Hg6In4Ga in P4/mmm; r2SCAN; mass per unit volume: 10.35 g/cm^3; ΔE vs. competing phases: 60 meV atom⁻¹; cohesive energy E_c: 1.34 eV per atom; total DOS at the Fermi energy: 0.40 per eV per atom
cubic BaSr3 in Pm-3m; PBEsol, at 300 K with vibrations; PBEsol volume at 300 K including vibrational effects: 55.15 Å3/atom
tetragonal Th2IrN2 in I4/mmm; phonons alone in PBEsol, at 300 K; electron λ_mfp(300 K): 13.9 nm
PtAu2Te6 in P-31m; r2SCAN+rVV10; calculated bandgap energy: 0.00 eV